{"compound": "gaseous SiH3(OSiMe3)", "system": "name: (trimethylsiloxy)silane", "method": "binary-encounter-Bethe (BEB) theory on Hartree-Fock orbitals with an ωB97M-V threshold", "remark": "this method missed its lab check", "peak electron-impact total ionization cross section (TICS) [Å²]": 17.0}
{"compound": "gaseous RuI4", "system": "name: ruthenium tetraiodide", "method": "binary-encounter-Bethe (BEB) theory on G0W0 levels//ωB97X-D3(BJ)", "remark": "not checked against measurements", "peak electron-impact total ionization cross section (TICS) [Å²]": 28.3, "electron energy at the ionization cross section maximum [eV]": 56}
{"compound": "gaseous AlMe(NMe3)", "system": "name: methyl(trimethylamine)aluminium", "method": "binary-encounter-Bethe (BEB) theory on Hartree-Fock orbitals with an ωB97M-V threshold", "remark": "this method missed its lab check", "peak electron-impact total ionization cross section (TICS) [Å²]": 17.5}
{"compound": "gaseous CF2ClCF2Cl", "system": "name: 1,2-dichlorotetrafluoroethane", "method": "binary-encounter-Bethe (BEB) theory on G0W0 levels//ωB97X-D3(BJ)", "remark": "this method missed its lab check", "peak electron-impact total ionization cross section (TICS) [Å²]": 13.5}
{"compound": "gaseous BCl3(NMe3)", "system": "name: trichloro(trimethylamine)boron", "method": "binary-encounter-Bethe (BEB) theory on G0W0 levels//ωB97X-D3(BJ)", "remark": "this method missed its lab check", "peak electron-impact total ionization cross section (TICS) [Å²]": 23.5}
{"compound": "gaseous CoCp(SMe2)", "system": "name: (cyclopentadienyl)(dimethyl sulfide)cobalt", "method": "binary-encounter-Bethe (BEB) theory on Hartree-Fock orbitals with an ωB97M-V threshold", "remark": "not checked against measurements", "peak electron-impact total ionization cross section (TICS) [Å²]": 23.7, "electron energy at the ionization cross section maximum [eV]": 79}
{"compound": "gaseous ZrMeF", "system": "name: fluoro(methyl)zirconium", "method": "binary-encounter-Bethe (BEB) theory on G0W0 levels//ωB97X-D3(BJ)", "remark": "not checked against measurements; a ground state's spin is unsure", "peak electron-impact total ionization cross section (TICS) [Å²]": 10.4, "electron energy at the ionization cross section maximum [eV]": 70}
{"compound": "gaseous PdCp", "system": "name: (cyclopentadienyl)palladium", "method": "binary-encounter-Bethe (BEB) theory on G0W0 levels//ωB97X-D3(BJ)", "remark": "not checked against measurements; a structure keeps a stray imaginary mode", "peak electron-impact total ionization cross section (TICS) [Å²]": 20.3, "electron energy at the ionization cross section maximum [eV]": 72}
{"compound": "gaseous Al(OH)2", "system": "name: dihydroxoaluminium", "method": "binary-encounter-Bethe (BEB) theory on G0W0 levels//ωB97X-D3(BJ)", "remark": "this method missed its lab check", "peak electron-impact total ionization cross section (TICS) [Å²]": 7.04}
{"compound": "gaseous IrBr4", "system": "name: iridium tetrabromide", "method": "binary-encounter-Bethe (BEB) theory on G0W0 levels//ωB97X-D3(BJ)", "remark": "not checked against measurements; a ground state's spin is unsure", "peak electron-impact total ionization cross section (TICS) [Å²]": 23.3, "electron energy at the ionization cross section maximum [eV]": 62}
{"compound": "gaseous AsCl2(NiPr2)", "system": "name: dichloro(diisopropylamino)arsine", "method": "binary-encounter-Bethe (BEB) theory on G0W0 levels//ωB97X-D3(BJ)", "remark": "this method missed its lab check", "peak electron-impact total ionization cross section (TICS) [Å²]": 30.5}
{"compound": "gaseous Ge(SiMe3)Cl3", "system": "name: trichloro(trimethylsilyl)germane", "method": "binary-encounter-Bethe (BEB) theory on Hartree-Fock orbitals with an ωB97M-V threshold", "remark": "this method missed its lab check", "peak electron-impact total ionization cross section (TICS) [Å²]": 23.3}